{"formula": "β-Si3N4(0001) with 6.0 NH2 and 6.0 NH per nm²", "case": "surface Si atom (bonded to 3 N, and to Si of the adsorbate; 1.4 Å below the adsorbate-free surface's top heavy atom) beside reacted SiF2 (turned into F2H2NSi (with NH2 from the slab, on Si)), coverage 0.67 per nm²", "xc": "r2SCAN+rVV10", "remark": "other products may be lower", "minimum bond distance r_min(Si–N) [angstrom]": 1.71, "max. Si-N bond distance [angstrom]": 1.73, "d(Si_surf–Si_ads) [angstrom]": 2.33}